Computed values

| Crystal | System | Theory | Remark | Thermochemical threshold energy at 0 K [eV] |
|---|---|---|---|---|
| the gas-phase dissociative electron attachment e⁻ + TaO2F → TaOF + O⁻ | - | CCSD(T)//ωB97X-D3(BJ) | not checked against measurements | 5.37 |
| dissociative electron capture by gaseous As<sub>2</sub>H<sub>4</sub> to give AsH<sub>2</sub>⁻ and AsH<sub>2</sub> | parent molecule: diarsane | PBE0-D3(BJ)//ωB97X-D3(BJ) | not checked against measurements | 0.91 |
| Cl⁻ production by DEA to gas-phase BCl<sub>2</sub>(NCO) with BCl(NCO) as the neutral fragment | - | ωB97M-V//ωB97X-D3(BJ) | not checked against measurements | 1.58 |
| gas-phase dissociative electron attachment e⁻ + InH2(NEtMe) → InH2 + NEtMe⁻ | - | PBE0-D3(BJ)//ωB97X-D3(BJ) | not checked against measurements | 2.04 |
| the gas-phase dissociative electron attachment e⁻ + IrH(PF3)3 → Ir(PF3)3⁻ + H | - | PBE0-D3(BJ)//ωB97X-D3(BJ) | not checked against measurements | 0.17 |
| gas-phase dissociative ionization e⁻ + Ir(allyl)(CO) → Ir(CO) + allyl⁺ + 2 e⁻ | - | ωB97M-V//ωB97X-D3(BJ) | not checked against measurements | 10.89 |
| gas-phase reaction e + BOF → BO + F⁺ + 2e | - | ωB97M-V//ωB97X-D3(BJ) | not checked against measurements | 24.41 |
| gas-phase ion-pair formation e⁻ + SbH2(iPr) → SbH(iPr)⁺ (rearranged) + H⁻ + e⁻ | - | CCSD(T)//ωB97X-D3(BJ) | not checked against measurements | 9.70 |